Simulation summary

thermal atomic layer deposition of CoSi2 on the silicon-terminated (111) surface of CoSi2 from Co(TMEDA)Cl2 followed by Si2H6 (doses: 10 Pa for 2 s then 100 Pa for 10 s, with 5 s purges, tmeda: tetramethylethylenediamine) was studied in a mean-field microkinetic model on optB88-vdW//rev-vdW-DF2 (worse than guessing on published processes) (remark: this model missed its lab check; growth from the precursor alone may be false; the precursor already loosens a ligand as it lands; the model has no sink for the precursor's carbon, so any that stays limits growth; some by-products' volatility is assumed; saturation is unsure, as dense layers rebuild the surface; self-limited growth; the amount may depend on the film's assumed reach), where its net Co growth per cycle at 200 °C equals 12 atoms/nm², its net Si growth per cycle at 200 °C equals 23 atoms/nm², its net Co growth per cycle at 300 °C equals 15 atoms/nm², its net Si growth per cycle at 300 °C equals 30 atoms/nm², its net Co growth per cycle at 400 °C equals 20 atoms/nm² and its net Si growth per cycle at 400 °C equals 41 atoms/nm². thermal ALD of CoSi on Co/Si-terminated CoSi(100) from Co(acac)2, then SiHCl3, then H2 (doses: 10 Pa for 2 s then 100 Pa for 10 s then 100 Pa for 10 s, with 5 s purges, acac: acetylacetonate) was studied in a mean-field microkinetic model on rev-vdW-DF2 (worse than guessing on published processes) (remark: this model missed its lab check; growth from the precursor alone may be false; the model has no sink for the precursor's carbon, so any that stays limits growth; some by-products' volatility is assumed; no growth of CoSi; that may be false, as this functional puts deposition too far uphill), where its net Co growth per cycle at 200 °C equals 0.00 atoms/nm² and its net Si growth per cycle at 200 °C equals 0.00 atoms/nm².